transition-state theory on HSE06-D3(BJ)//r²SCAN+rVV10 predicts that the reaction [C7H5O2]* + HfCl4 → Cl* + [C7H5O2]HfCl3* at a full inhibitor layer of benzoic acid (bound by PhCOOH + OH* → C7H5O2* + H2O; 5.0 per nm²) on a-HfO2 (6.7 OH/nm²) (1.19 nm² cell, gas at 10 Pa) (remark: not checked against measurements; from a constrained structure, not a true saddle; one patch of a glass that a learned potential made; the final products' energy is unknown; with estimated vibrations) has a log10 of the net rate per site in s⁻¹ at 150 °C, for this reaction in the absence of competing ones of -38.0, a log10 of the net rate per site in s⁻¹ at 250 °C, for this reaction in the absence of competing ones of -31.0 and a log10 of the net rate per site in s⁻¹ at 350 °C, for this reaction in the absence of competing ones of -26.2.